DFT results

the gas-phase ligand exchange Ir(acac)3 + BH3 → IrH(acac)2 + BH2OC(CH3)(CHC(CH3)(O)) (acac: acetylacetonate) was studied in ωB97M-V//ωB97X-D3(BJ) (remark: not checked against measurements), where its transition-state enthalpy at 298 K (relative to the separated reactants, singlet path, step 1 of 2) equals 17.7 kJ/mol. Within PW6B95-D3(BJ)//ωB97X-D3(BJ), the gas-phase protolysis Ru(C2H5)Cp(CO)2 + H2O2 → Ru(OOH)Cp(CO)2 + C2H6 (remark: the same calculation in ωB97M-V missed its lab check on activation energies) is found to have a transition-state enthalpy at 298 K (relative to the separated reactants, singlet path, step 1 of 2) of 158.5 kJ/mol. Within ωB97M-V//ωB97X-D3(BJ), the gas-phase ligand exchange Rh(CH2CHCH2)(CO)2 + SiCl(CH3)3 → RhCl(CO)2 + Si(CH2CHCH2)(CH3)3 (remark: not checked against measurements) is found to have a transition-state enthalpy at 298 K (relative to the separated reactants, singlet path, step 2 of 2) of 112.5 kJ/mol. the gas-phase oxidative addition of SiHCl3 to RhCl(PF3) to form RhH(SiCl3)Cl(PF3) was studied in PBE0-D3(BJ)//ωB97X-D3(BJ) (remark: the same calculation in ωB97M-V missed its lab check on activation energies), where its transition-state enthalpy at 298 K (relative to the separated reactants, triplet path, step 2 of 2) equals 26.9 kJ/mol.